[CCSD(T)//ωB97X-D3(BJ)] gas-phase ligand exchange between Rh(CH2CHCH2)(CO)2 and Zn(C2H5)2 to form Rh(C2H5)(CO)2 and Zn(CH2CHCH2)(C2H5) (remark: not checked against measurements): ΔH_rxn at 298 K = 94.0 kJ mol⁻¹